Calculations on molybdenum in an interstitial position in baddeleyite-type hafnium(IV) oxide (total magnetic moment 1 μB for q = +3 and 2 μB for q = +2, metastable configuration at q = +2) with DFT-HSE06 (remark: a lower electronic state was found; such energies were too low in their lab check) yield a vertical PL energy, conduction band electron captured by the defect at q = +3 of 1.16 eV and an E_abs for electron photoemission to the conduction band from q = +2 (vertical) of 4.04 eV.